Computed values

compound  symmetry  case  experimental value  theory  remark  result
AlGaInSb3  Pmm2  -  -  DFT-PBEsol  -  E_form -0.1 eV per atom
BaCs2O4Pt  I-4m2  -  -  DFT-r2SCAN  without LO-TO splitting  highest-frequency Γ mode without LO–TO splitting 684 cm-1
AlLuNb2O8  Cm  on the lattice of LuGaNb2O8  -  DFT-r2SCAN  without LO-TO splitting  highest-frequency Γ mode without LO–TO splitting 892 cm-1
rutile-type O2Ta  -  -  -  mBEEF  -  near-Fermi-level density of states (DOS, window half-width ≈ 0.2 eV) 0.373 states/eV per atom
Nb2TaTiW4  C2/m  -  -  PET-OMat-S (machine-learned potential)  -  modulus of rigidity (Hill average) 53.52 GPa; E_VRH 148.5 GPa; Poisson's ratio from the Hill-averaged bulk and shear moduli 0.387; isotropic aggregate VP 4.530 km s⁻¹; polycrystalline shear wave velocity 1.944 km s⁻¹; ΘD (elastic) 255.1 K
CrNbO6Sr2  C2/m  at 2 GPa  -  DFT-PBEsol  not the ground state  maximum site-projected spin moment 2.329 Bohr magnetons
Ge2O8TiZr  Immm  -  -  GW (G0W0@PBE)  -  calculated Eg^dir 3.077 eV
C2F2InO6Rb5  Pm  -  -  DFT-PBEsol  without LO-TO splitting  highest-frequency Γ mode without LO–TO splitting 1451 cm-1
GaGeNaO4  I-4  -  -  DFT-r2SCAN  -  electron effective mass 0.41 m₀
10H-CSi  P3m1  +1% uniaxial strain along [0001]  unstrained CSi (4H): band gap = 3.2 eV (approximate value)  LDA (VWN)  -  calculated band gap 1.9 eV
ordered In0.25Al0.75P  Pmm2  -  -  DFT-HSE06  -  ρ_calc 3.062 g/cm^3; average nearest-neighbor distance 2.389 Å; unit cell dimension a 3.942 Å; cell length b 7.892 Å; unit-cell parameter c 5.574 Å; average nearest-neighbor distance at the 4-coordinate P site 2.417 Å
AlAsSZn  R3m  -2.4% biaxial strain in the (0001) plane  -  PBEsol on HSE06 bands with spin–orbit coupling  -  directionally averaged electron mobility at 300 K 645.8 cm²/Vs; average electron mobility μe parallel to the strain plane at 300 K 588.6 cm²/Vs; μe,⊥(300 K) along the strain-plane normal 760.2 cm²/Vs; hole mobility μh at 300 K (averaged over directions) 154.6 cm²/Vs; mean mobility of holes parallel to the strained plane at 300 K 215.7 cm²/Vs; 300 K hole mobility in the direction normal to the strained plane 32.17 cm²/Vs
NiBiTe  Pmn21  -  -  BEEF-vdW  -  E_form -0.1 eV per atom
CaCdF2H2O2  Pm  -  -  DFT (LDA)  doubtful  directional harmonic mean hole mass ⟨1/mh*⟩⁻¹ 2.129 m₀
GaTaO4  C2/m  -  -  PET-OMAD-S (machine-learned potential)  -  lowest zone-centre optic mode frequency (negative when imaginary) 83.38 cm-1; mean κ_lat (T = 300 K) 7.160 W m-1 K-1; κl,avg (300 K, no isotope scattering) 7.169 W m-1 K-1
Ti3Te2  I4/mmm  on the lattice of Hf3Te2  -  optPBE-vdW  -  lowest zone-centre optic mode frequency (negative when imaginary) 48.19 cm-1
Ag2CaZn2  I4/mmm  -  -  DFT-r2SCAN  -  E_form -0.2 eV per atom
As3CsMg4  P4/mmm  -  -  PET-OMAD-S (machine-learned potential)  -  elastic tensor component C44 12.35 GPa; Poisson's ratio from the Hill-averaged bulk and shear moduli 0.234; isotropic aggregate VP 3.836 km s⁻¹; polycrystalline shear wave velocity 2.260 km s⁻¹; ΘD (elastic) 251.0 K
Ga2NiRhSr  I-4m2  -  -  DFT-HSE06  -  K0 70 GPa
B2CoMn3  Fmm2  on the lattice of PdMn3B2  -  r2SCAN-L  -  near-Fermi-level density of states (DOS, window half-width ≈ 0.2 eV) 0.798 states/eV per atom; spin polarisation near the Fermi level -17.27 %; maximum site-projected spin moment 2.970 Bohr magnetons
TiV2CN2  P3m1  -  -  DFT-HSE06  doubtful: the cells may be in different spin or electronic states, so their differences needn't come from the stated change  near-Fermi-level density of states (DOS, window half-width ≈ 0.2 eV) 0.194 states/eV per atom
AuBiKRb  Ama2  -  -  mBEEF  doubtful  directional harmonic mean hole mass ⟨1/mh*⟩⁻¹ 1.091 m₀
CsLuO2  P6_3/mmc  -  -  WC  -  calculated Eg^dir 2.836 eV
Zr3Ti2NbN6  P3m1  -  -  vdW-DF3-opt1  -  near-Fermi-level density of states (DOS, window half-width ≈ 0.4 eV) 0.396 states/eV per atom